AlCuSe2 (space group R3m), (11-20) face, 5.9 Å film
functional: DFT (PBEsol)
ionization potential (IP): 5.06 eV

ordered In0.2Ga0.4Al0.4N (space group I4mm), (110) face, 6.4 Å film
functional: DFT (PBEsol)
ionization potential (IP): 4.43 eV

TaS2H (space group R3m), atomically thin sheet, 2 layers
functional: HSE06+D3
ionization potential (IP): 6.86 eV

Mg2TaN3 (space group C2/c), (110) surface, 9.9 Å film
functional: r2SCAN meta-GGA
ionization potential (IP): 4.48 eV

TiMo4S8Se2, W substituting for Mo (site 2 of 4) in a sheet, 1 in 8
functional: HSEsol
remark: doubtful
ionization potential (IP): 6.02 eV

YTeBr (space group Pmmn), atomically thin sheet, 2 layers
functional: rVV10
ionization potential (IP): 5.57 eV

Cd2BaCs2O4 (space group C2/m), (010) face, 7.9 Å film
functional: HSE06 hybrid DFT
ionization potential (IP): 4.19 eV

TlCaBr3 (space group P2_1/m), atomically thin sheet, 1 layer
functional: rVV10
ionization potential (IP): 6.49 eV

In2Po5 (space group C2/m), atomically thin sheet, 2 layers
functional: DFT-LDA
ionization potential (IP): 4.50 eV

BiCaLi (space group Pnma), (100) face, 15.4 Å film
functional: vdW-DF-C09
ionization potential (IP): 3.04 eV

ordered CaCuP0.5As0.5 (space group P-6m2), (11-20) face, 6.1 Å film
functional: r2SCAN meta-GGA
ionization potential (IP): 4.22 eV

Ge2BiSb3Te8 (space group Pm), atomically thin sheet, 1 layer
functional: optB88-vdW
remark: doubtful
ionization potential (IP): 5.28 eV

ordered K0.6Na0.4I (space group Immm), (010) face, 10.3 Å film
functional: r2SCAN meta-GGA
ionization potential (IP): 5.97 eV

ordered In0.25Al0.75As0.75Sb0.25 (space group R3m), (11-20) face, 4.2 Å film
functional: SCAN+rVV10
ionization potential (IP): 5.61 eV

AuScCaTe3 (space group P2_1/m), (001) face, 9.6 Å film
functional: DFT (PBEsol)
ionization potential (IP): 4.71 eV

BiTlNaRb, slab cut parallel to the (11-20) plane, about 11 Å thick (on the ordered crystal's own axes)
functional: DFT-LDA
ionization potential (IP): 3.19 eV

KZnP, (11-20) film, about 10 Å thick (on the ordered crystal's own axes), with Na for the outermost K
functional: r2SCAN meta-GGA
ionization potential (IP): 3.84 eV

NbPo2H (space group R3m), atomically thin sheet, 2 layers
functional: rVV10
ionization potential (IP): 4.45 eV

Cs3K2AuAs2, (11-20) film, about 9 Å thick (on the ordered crystal's own axes)
functional: rev-vdW-DF2
ionization potential (IP): 2.61 eV

CdPb3S4 (space group Imm2), (100) face, 6.1 Å film
functional: DFT (PBEsol)
ionization potential (IP): 4.79 eV

Ga2Cs2As2O, slab cut parallel to the (110) plane, about 8 Å thick (on the ordered crystal's own axes), with Rb for the outermost Cs
functional: r2SCAN meta-GGA
ionization potential (IP): 3.32 eV

HfGeO4 (space group P4/nbm), (100) surface, 10.2 Å film
functional: TASK
ionization potential (IP): 7.79 eV

SnAg2Se3 (space group Cmc2_1), (010) face, 11.0 Å film
functional: HLE16
ionization potential (IP): 6.99 eV

Cu2MgSiSe3Te (space group Cm), (010) face, 12.2 Å film
functional: DFT (PBEsol)
ionization potential (IP): 5.52 eV

AuBaSbSe3 (space group P2_1/m), (010) face, 4.1 Å film
functional: rev-vdW-DF2
ionization potential (IP): 5.02 eV

ordered InCl0.6I0.4 (space group C2/m), (100) face, 12.7 Å film
functional: WC
ionization potential (IP): 5.08 eV

In3AlAs4 (space group P3m1), (11-20) surface, 8.4 Å film
functional: r2SCAN meta-GGA
ionization potential (IP): 5.44 eV

Tl3OAt (space group P63/mmc), (10-10) surface, 12.4 Å film
functional: HSE06 hybrid DFT
ionization potential (IP): 5.41 eV

PbO (space group Pnma), atomically thin sheet, 4 layers
functional: rev-vdW-DF2
ionization potential (IP): 4.75 eV

CdZn2STe2 (space group I-4m2), (100) surface, 8.4 Å film
functional: rMS-RPBEl
ionization potential (IP): 5.08 eV

LaBS3 (space group P21/m), (100) surface, 10.0 Å film
functional: DFT-LDA
ionization potential (IP): 5.87 eV

InAgSeTe (space group Cc), (010) face, 4.4 Å film
functional: sX-LDA
ionization potential (IP): 6.30 eV